Computed values

CH3C(O)NCH2* → CH3C(O)NCH* + H* on Ru(0001) | r2SCAN+rVV10//rev-vdW-DF2 (remark: the same calculation in rev-vdW-DF2 missed its lab check) | transition-state energy relative to the adsorbed reactant: 0.46 eV | transition-state energy relative to the gas-phase reactant: -2.81 eV
AlCl2* → AlCl* + Cl* on Mo(110) | rev-vdW-DF2 (remark: this method missed its lab check) | transition-state energy relative to the adsorbed reactant: 0.02 eV